Calculated properties

Crystal	Symmetry	Case	Theory	Remark	Result
tetragonal barium calcium ruthenium oxide Ba2CaRuO6	I4/m	-	PBEsol+SOC	not the ground state	D(E) averaged from about 0.2 eV below to about 0.2 eV above EF 0.533 states/eV per atom; max. atomic spin moment ms 1.144 Bohr magnetons; maximum absolute site-resolved orbital moment m_orb 0.064 Bohr magnetons
trigonal V6CN2	P-31m	-	r2SCAN	-	D(E) averaged from about 0.2 eV below to about 0.2 eV above EF 0.488 states/eV per atom
antiperovskite La3AlC	-	-	r2SCAN	-	D(E) averaged from about 0.2 eV below to about 0.2 eV above EF 0.614 states/eV per atom
hexagonal SrPdAg intermetallic	P-6m2	-	PBEsol	-	D(E) averaged from about 0.2 eV below to about 0.2 eV above EF 0.329 states/eV per atom; mean Fermi speed 8.138 10⁵ m/s; ħω_p (directional average) 4.893 eV; ħω_p,ab 5.394 eV; free-carrier plasma energy in the c direction 3.692 eV; directionally averaged resistivity–mean free path product 16.60 10⁻¹⁶ Ω m²
orthorhombic Zr2Fe2Al intermetallic	Immm	-	HSE12	-	D(E) averaged from about 0.2 eV below to about 0.2 eV above EF 0.398 states/eV per atom; Voigt–Reuss–Hill shear modulus 54.55 GPa; isotropic Young's modulus in the Voigt–Reuss–Hill (VRH) scheme 147.0 GPa; Poisson's ratio (Hill) 0.347; aggregate compressional wave velocity VP 5.896 km/s; speed of sound (shear waves, polycrystal) 2.854 km/s
hexagonal magnesium vanadium gallium carbide MgV4GaC2	P-6m2	-	r2SCAN+SOC	-	D(E) averaged from about 0.2 eV below to about 0.2 eV above EF 0.543 states/eV per atom
trigonal Pd3InCu2 intermetallic	P-3m1	-	MS0	-	D(E) averaged from about 0.2 eV below to about 0.2 eV above EF 0.559 states/eV per atom
rhombohedral HfCuNi3Zn intermetallic	R3m	-	LDA	-	D(E) averaged from about 0.2 eV below to about 0.2 eV above EF 0.614 states/eV per atom
AgBS2	C2/m	on the lattice of AgBSe2	TM	-	D(E) averaged from about 0.2 eV below to about 0.2 eV above EF 0.445 states/eV per atom
trigonal SiGe4C	P3m1	uniaxial [1-100] strain of +2.25%	r2SCAN	-	D(E) averaged from about 0.2 eV below to about 0.2 eV above EF 0.072 states/eV per atom; strain-induced change in total energy 3.951 meV atom⁻¹; longitudinal stress in uniaxial tension (+) or compression (−) 3.014 GPa
tetragonal HfTiLi intermetallic	P4/nmm	-	r2SCAN	-	D(E) averaged from about 0.2 eV below to about 0.2 eV above EF 0.841 states/eV per atom
CaPdCuZn	R3m	-	vdW-DF	-	D(E) averaged from about 0.2 eV below to about 0.2 eV above EF 0.397 states/eV per atom; mean Fermi speed 8.099 10⁵ m/s
rhombohedral BaMgPd2 intermetallic	R-3m	-	SOGGA	-	D(E) averaged from about 0.2 eV below to about 0.2 eV above EF 0.422 states/eV per atom; mean Fermi speed 5.266 10⁵ m/s
WTa2Mo3	Cmm2	-	HSE06	-	D(E) averaged from about 0.2 eV below to about 0.2 eV above EF 0.451 states/eV per atom; Voigt–Reuss–Hill shear modulus 101.3 GPa; isotropic Young's modulus in the Voigt–Reuss–Hill (VRH) scheme 269.3 GPa; Poisson's ratio (Hill) 0.329; aggregate compressional wave velocity VP 5.297 km/s; speed of sound (shear waves, polycrystal) 2.673 km/s
Ni3Sn	P63/mmc	-	HSEsol+SOC	-	D(E) averaged from about 0.2 eV below to about 0.2 eV above EF 0.309 states/eV per atom
CrB-type niobium monoboride	-	shear strain of +3% between the [001] and [010] directions	r2SCAN+SOC	-	D(E) averaged from about 0.2 eV below to about 0.2 eV above EF 0.227 states/eV per atom; mean Fermi speed 6.085 10⁵ m/s; strain-induced change in total energy 6.424 meV atom⁻¹; tangential stress 5.984 GPa
Sc2AlSi2	Immm	-	r2SCAN+SOC	-	D(E) averaged from about 0.2 eV below to about 0.2 eV above EF 0.471 states/eV per atom
CrB-type zirconium monosilicide	-	uniaxial [010] strain of +1.2%	HSE06	-	D(E) averaged from about 0.2 eV below to about 0.2 eV above EF 0.215 states/eV per atom; mean Fermi speed 5.970 10⁵ m/s; strain-induced change in total energy 2.541 meV atom⁻¹; longitudinal stress in uniaxial tension (+) or compression (−) 3.831 GPa
cubic Ba2AuCu intermetallic	Fm-3m	keeping the Ca2AuCu lattice	AM05	-	D(E) averaged from about 0.2 eV below to about 0.2 eV above EF 0.761 states/eV per atom; mean Fermi speed 5.235 10⁵ m/s
Ti2TaSn	Cmcm	-	HSE03	-	D(E) averaged from about 0.2 eV below to about 0.2 eV above EF 0.730 states/eV per atom
monoclinic Hf2TiSe4Te2	C2/m	-	r2SCAN+D3(BJ)	-	D(E) averaged from about 0.2 eV below to about 0.2 eV above EF 0.226 states/eV per atom
full-Heusler ZrNi2Sn	-	-	PBEsol	-	D(E) averaged from about 0.2 eV below to about 0.2 eV above EF 0.579 states/eV per atom; mean Fermi speed 3.672 10⁵ m/s; ħω_p (directional average) 3.966 eV; directionally averaged resistivity–mean free path product 13.41 10⁻¹⁶ Ω m²
Ca2La4Sn2ON	I4/mmm	-	TPSS	-	D(E) averaged from about 0.2 eV below to about 0.2 eV above EF 0.668 states/eV per atom
orthorhombic barium strontium platinum germanide BaSrPt2Ge6	Amm2	uniaxial [001] strain of -0.5%	SOGGA	-	D(E) averaged from about 0.2 eV below to about 0.2 eV above EF 0.317 states/eV per atom